Relaxed structures from a DFT study of the aqueous cleavage of the Ge-O bond of Ge(OH)F2-OGe(OH)3 (a cluster model of GeO2) by HF; 3 further explicit waters

They can include metastable forms and fragments. Learned potentials proposed many of the starting structures.

The reactants' complex (3 F, 2 Ge, 11 H and 8 O atoms, singlet), relaxed in B3LYP-D4 in a continuum of water:
24
pbc="F F F"
O 1.441 0.88 -0.644
Ge 1.717 -0.847 -0.391
O 3.467 -1.044 -0.486
O 0.918 -1.89 -1.565
O 1.246 -1.312 1.274
Ge -0.151 -1.067 2.278
O -1.127 0.354 2.016
F -1.22 -2.441 2.172
F 0.426 -1.16 3.923
F -1.739 -2.102 -1.162
O 0.484 2.333 1.49
O -0.685 1.485 -2.206
O -2.324 0.116 -0.496
H 0.691 1.071 -1.269
H 3.76 -1.941 -0.254
H -0.052 -1.986 -1.405
H -0.548 1.176 1.855
H -2.013 -1.137 -0.854
H 0.915 1.9 0.713
H 0.05 3.125 1.137
H -0.696 1.09 -3.094
H -0.806 2.438 -2.347
H -1.967 0.265 0.41
H -1.788 0.694 -1.094
